Computed values

RPA@r2SCAN run on CaBaAs2 (P-6m2) finished: enthalpy of formation = -1.22 eV per atom
r2SCAN+SOC run on Sc3La (P-6m2) finished: enthalpy of formation = 0.07 eV per atom
PET-OMAD-S+D3(BJ) (machine-learned potential) run on kesterite-type CuLi2PS4 finished: enthalpy of formation = -0.83 eV per atom
HSE06+D3(BJ) run on Ga2In2SSe3 (R3m) (remark: doubtful: it includes the strain energy of another functional's geometry) finished: enthalpy of formation = -0.62 eV per atom
PET-OMAD-S (machine-learned potential) run on Mg2ScSn (P4/mmm) finished: enthalpy of formation = -0.41 eV per atom
MACE-MPA-0 (machine-learned potential) run on Hg3MgTe4 (P-43m) finished: enthalpy of formation = -0.36 eV per atom
LDA run on Co2LaSrN2 (P-4m2) (remark: doubtful: it includes the strain energy of another functional's geometry) finished: enthalpy of formation = -0.89 eV per atom
PET-OMAD-S (machine-learned potential) run on AlMgY2 (P4/mmm) finished: enthalpy of formation = -0.27 eV per atom
optB88-vdW run on Al4CdSb4Se (R3m) (remark: doubtful: it includes the strain energy of another functional's geometry) finished: enthalpy of formation = -0.32 eV per atom
HSE06 run on Ca4TeO3 (Pm-3m) (remark: doubtful: it includes the strain energy of another functional's geometry) finished: enthalpy of formation = -2.02 eV per atom
MS1 run on Zn2NaRbP2 (P4mm) finished: enthalpy of formation = -0.38 eV per atom
BEEF-vdW run on SnSiGe5C (Cm) finished: enthalpy of formation = 0.31 eV per atom
SOGGA run on wakefieldite (yttrium vanadate) (remark: doubtful: it includes the strain energy of another functional's geometry) finished: enthalpy of formation = -3.06 eV per atom
LDA run on RhNaSe2 (P-3m1) (remark: doubtful: it includes the strain energy of another functional's geometry) finished: enthalpy of formation = -0.71 eV per atom
MACE-MPA-0 (machine-learned potential) run on Cd2GeSe4 (I-42m) finished: enthalpy of formation = -0.48 eV per atom
PET-OMat-S (machine-learned potential) run on AgLi3Ru2Sc6 (I4mm) finished: enthalpy of formation = -0.22 eV per atom
PBEsol run on Co2LuYC2 (Fmmm) finished: enthalpy of formation = -0.37 eV per atom
PBEsol+D3 run on Ga3In2AgS4Se4 (P2) (remark: doubtful: it includes the strain energy of another functional's geometry) finished: enthalpy of formation = -0.55 eV per atom
PBEsol run on Mo2TaSi6 (C222) finished: enthalpy of formation = -0.56 eV per atom
r2SCAN-L run on Al3CuPt2 (P-3m1) finished: enthalpy of formation = -0.73 eV per atom
PBEsol run on AlNi4PdP (P4/mmm) finished: enthalpy of formation = -0.61 eV per atom
r2SCAN+D3(BJ) run on W2SeSTe2 (P1) finished: enthalpy of formation = -0.42 eV per atom
PBEsol+D3 run on SrCs2Cl4 (I4/mmm) finished: enthalpy of formation = -2.57 eV per atom
r2SCAN+D3(BJ)-ATM run on YScIn2N4 (C2/m) finished: enthalpy of formation = -1.04 eV per atom
r2SCAN+rVV10 run on Zn2SnGeP4 (I-4) finished: enthalpy of formation = -0.27 eV per atom
RPA@r2SCAN run on Mo3Ta (P4/mmm) finished: enthalpy of formation = -0.13 eV per atom
MACE-MPA-0 (machine-learned potential) run on GaFe (Cmcm) (remark: not the ground state; doubtful: it relaxed to a cell whose proportions differ from the given one's by over 8%) finished: enthalpy of formation = -0.01 eV per atom
HSE06 run on Mg3ZnS2Te2 (R3m) finished: enthalpy of formation = -1.14 eV per atom
r2SCAN+rVV10 run on K2SCl6 (C2/m) (remark: doubtful: it includes the strain energy of another functional's geometry) finished: enthalpy of formation = -1.24 eV per atom
PBEsol run on RhNaS2 (R-3m) finished: enthalpy of formation = -0.60 eV per atom
HSE06 run on AgCu3SnMg (R3m) finished: enthalpy of formation = -0.10 eV per atom
vdW-DF-cx run on InCuPd2 (P4/mmm) finished: enthalpy of formation = -0.35 eV per atom